Simulation summary

r2SCAN+D3(BJ) predicts that the neutral C interstitial (C_i) in triclinic scandium hafnium nitride (Sc2Hf2N3) (P-1) (28-atom supercell, referenced to the pure elements) has a defect formation enthalpy ΔHf of -2.3 eV.

SCAN predicts that a neutral Ag interstitial (Ag_i) in tetragonal Au-Ag compound Au2Ag (I41/amd) (silver-rich, 24 atoms/cell) (remark: doubtful: it includes the strain energy of another functional's geometry) has a defect formation enthalpy ΔHf of 3.3 eV.

PBEsol gives a neutral As-on-B antisite (site 1 of 5) in Ga3B5N4As4 (Cm) (32-atom cell, from the pure elements) (remark: doubtful) a defect formation enthalpy ΔHf of 3.9 eV.

r2SCAN+SOC gives a neutral Pd vacancy in SrPdZnGa (R3m) (32-atom cell, from the pure elements) (remark: doubtful: it includes the strain energy of another functional's geometry) a defect formation enthalpy ΔHf of 1.7 eV.

PET-OMAD-S (machine-learned potential) predicts that a neutral Ta vacancy in Ta2NbMo3 (P4/mmm) (24-atom cell, from the pure elements) has a defect formation enthalpy ΔHf of 4.8 eV.

PET-MAD-S 1.6 (machine-learned potential) gives a neutral Ti-on-Hf antisite (Ti_Hf) (site 3 of 3) in monoclinic hafnium titanium nitride (Hf5TiN6) (P2/m) (24-atom supercell, referenced to the pure elements) a defect formation enthalpy ΔHf of -0.1 eV.

PBEsol gives a neutral Y-on-Ni antisite (Y_Ni) (site 3 of 4) in monoclinic Y-Pt-Ni compound Y3PtNi8 (Cm) (36-atom supercell, referenced to the pure elements) (remark: doubtful: it relaxed to a cell whose proportions differ from the given one's by over 8%) a defect formation enthalpy ΔHf of 1.5 eV.

PET-OMat-S (machine-learned potential) gives a neutral Cu vacancy (next to 6 Cu and 8 Zr) in Zr4RhCu3 (R-3m) (32-atom cell, from the pure elements) a defect formation enthalpy ΔHf of 1.1 eV.